DFT results

r2SCAN with HSE06 band edges gives H in an interstitial position in Cu₂CdSnSe₂S₂ (space group Fmm2) a (+1/0) CTL above the VBM of 0.85 eV and a (+1/0) CTL below the CBM of 0.01 eV.
r2SCAN gives a (110) slab of sphene (CaTiSiO₅) (space group C2/c) (terminated by O over CaSiO, from the bulk band edges) a conduction band minimum below the vacuum level of 4.51 eV.
r2SCAN gives F on O's site next to a vacancy of N in Si2N2O (space group Cmc21) (remark: F_O–v_N(0) can rearrange into a lower defect; F_O–v_N can rearrange into a lower defect) a (+2/0) CTL above the VBM of 1.41 eV and a (0/-1) CTL above the VBM of 3.91 eV.
Experiment gives SiC (6H, P63mc) a defect level below the conduction band of 80 meV, or 0.08 eV (for P, donor, hexagonal Si site). Experiment gives SiC (phase not stated) a defect level below the conduction band of 60 meV, or 0.06 eV (for P, donor, hexagonal site). r2SCAN with HSE06 band edges gives P on Si's site in 21R-SiC (space group R3m) (site 3a at 0 0 0.62) a (+1/0) CTL above the VBM of 2.67 eV and a (+1/0) CTL below the CBM of 0.07 eV.
HSE06 gives Be substituting for B in Ca₃B₂N₄ (space group Pnnm) (8h position, fractional coordinates 0.24, 0.0, 0.26) (remark: further charges may be stable) a (0/-1) CTL above the VBM of 0.67 eV and a (0/-1) CTL below the CBM of 2.90 eV.
r2SCAN with HSE06 band edges gives a native Ta interstitial in fergusonite YTaO₄ (space group C2/c) an emission FWHM at 300 K for hole capture in charge state +3 of 0.59 eV.
r2SCAN gives a (010) slab of Ba₈RhPtAu₂ (space group P2/m) (terminated by Ba₂Au over Ba₂Rh) a work function of 2.42 eV.
HSE06 predicts that Sn substituting for Bi in orthorhombic BiB₃O₆ has a (+1/0) CTL above the VBM of 1.89 eV, a (+1/0) CTL below the CBM of 3.48 eV, a (0/-1) CTL above the VBM of 2.12 eV and a (0/-1) CTL below the CBM of 3.25 eV.